HfZrSn2O8 [P-1], SL with (m, n) = (1, 1) | mBJ | hole mass (harmonic mean over directions): 2.056 m_e
CsRbSn2Br6 [P4/mmm], SL with (m, n) = (1, 1) | PBE+D3(BJ) | hole mass (harmonic mean over directions): 0.040 m_e
Sr2MgZnF8 [P4/mmm], 2 + 2 superlattice | PBEsol+D3(BJ) | hole mass (harmonic mean over directions): 2.036 m_e
La2AlGaO6 [P4/mmm], SL with (m, n) = (1, 1) | PBE (remark: doubtful) | hole mass (harmonic mean over directions): 0.985 m_e
CdMgZn2Se2S2 [P3m1], SL with (m, n) = (2, 2) | LDA | hole mass (harmonic mean over directions): 0.327 m_e
Mg2Zn2S3Te [Pmm2] | PBE | hole mass (harmonic mean over directions): 0.594 m_e
Cd2Zn2S3Te [Pmm2] | PBE (remark: doubtful) | hole mass (harmonic mean over directions): 0.517 m_e
In2IBr [C2/m], 2 + 2 superlattice | PBE | hole mass (harmonic mean over directions): 0.241 m_e